* TiGaGdO5 in Pbam: r2SCAN+U incompressibility 180 GPa
* AlBa3O3NH2 in Cmce: r2SCAN+rVV10 volume per atom 15.4 A^3/atom
* PtMg16Ca7F48 in Cm, (010) facet: r²SCAN (remark: may be polar) γ_surf 0.73 J/m²
* Al4Si12C15 in I-43m: HSE formation energy -0.13 eV atom⁻¹
* Re2B3 in R-3m: r²SCAN mass density 13.95 g/cm^3, ΔE vs. competing phases 148 meV/atom, cohesive energy per atom 7.01 eV atom⁻¹, total DOS at the Fermi energy 0.38 per eV per atom
* Ti17S20 in R3m: r²SCAN (remark: the magnetic order is undecided) largest atom-resolved magnetic moment 0.54 μ_B, magnetisation μ_0M 0.05 T, absolute spin polarisation at the Fermi level 0.00 %, energetic preference for ferromagnetism over the lowest-lying alternative ordering -1 meV per magnetic atom
* Zr3As3Te in I-43m: r²SCAN net spin moment 0.00 Bohr magnetons per atom
* CuBiS in Pnma, (201) facet: r²SCAN (remark: on (201), next to Bi and S) r2SCAN E_act for surface dissociation of H2 (gas-phase initial state) 0.99 eV, r²SCAN transition state energy for dissociative chemisorption of H2 0.99 eV, r2SCAN dissociative adsorption energy of H2 (adjacent fragments) 0.69 eV